Calculated properties

Sc2RuNi intermetallic in Fm-3m
functional: PET-OMAD-S (machine-learned potential)
shear modulus (Hill average): 50.29 GPa
Young's modulus (Hill average): 133.4 GPa
elastic constant C11: 182.6 GPa
elastic constant C12: 101.1 GPa
elastic constant C44: 57.89 GPa
Poisson's ratio (Hill average): 0.327

LaGaSe2 (lanthanum gallium selenide) in P21/m
functional: PET-OMAD-S (machine-learned potential)
volume: 24.0 Å³/atom

Mn5Ga intermetallic in Cmmm
functional: GGA-PBEsol
bulk modulus: 225 GPa

InGaAl4N6 (indium gallium aluminum nitride) in Cm
functional: vdW-DF3-opt2
mean electron mass: 0.24 m_e